Q: What does PBEsol give for orthorhombic CoNi3Si8 in Cmmm (+0.8% uniaxial deformation along [010])?
A: The N(E) within ~0.4 eV of EF is 0.194 states/eV per atom, the elastic strain energy is 0.388 meV/atom and the applied uniaxial stress (σ > 0 for tension) is 1.090 GPa.

Task: estimate the PBEsol result for tetragonal Ni4Co4CN in P4/mmm.
Answer: total density of states (TDOS) at EF 1.563 states/eV per atom and spin polarisation in the vicinity of the Fermi level -75.46 %

Task: estimate the PBE result for Cd2MgMoO6 in I4/m.
Answer: ΔEf -1.70 eV per atom

Q: What does r2SCAN give for monoclinic Y3Sc2GaN6 in Cm?
A: The mh* (harmonic average over directions) is 0.440 m_0.

Task: estimate the HSE03 result for an atomically thin sheet of ordered In0.5Ga0.5S (remark: doubtful).
Answer: valence band maximum below the vacuum level 6.67 eV

Task: estimate the PBEsol result for monoclinic Pt7NiGe3Si5 in Pm (biaxial ε∥ = +2.4%, (001) plane).
Answer: a 5.698 Å, cell length b 3.689 Å, c 11.70 Å, theoretical density 12.04 g cm⁻³, average nearest-neighbor distance ⟨dNN⟩ 2.421 Å and minimum distance from Pt to its nearest neighbors 2.402 Å

Q: What does LDA give for an atomically thin sheet of HfTiAs2Br2 (remark: doubtful)?
A: The electron affinity χ is 4.21 eV.

Task: estimate the optB88-vdW result for monoclinic Cd3Zn2S3Se2 in Cm (+0.75% uniaxial deformation along [001]).
Answer: conduction-band effective mass 0.10 m_0

Q: What does rigid-ion Morse (force field) give for trigonal ordered Mg0.5Zn0.5O in P3m1 (biaxial ε∥ = +3%, (11-20) plane)?
A: The elastic strain energy is 10.30 meV/atom and the ⟨σ∥⟩ (tension positive) is 4.921 GPa.

Task: estimate the LDA result for cubic Ca6BiSbN2 in Fm-3m.
Answer: ν (Hill average) 0.160, longitudinal wave velocity of the polycrystalline aggregate 5.462 km/s, aggregate shear-wave velocity VS 3.475 km/s and ΘD (elastic) 406.6 K

Task: estimate the HSE06@PBE result for a sheet of As2S3 (on the lattice of As2Se3).
Answer: electron affinity χ 4.67 eV

Q: What does PBE give for an atomically thin sheet of MnFeF4?
A: The work function φ is 4.86 eV.